Calculated properties

Formula  Theory  Volume [Å³/atom]
tetragonal antiperovskite ClHLi2O  HSE06+D3(BJ)  10.7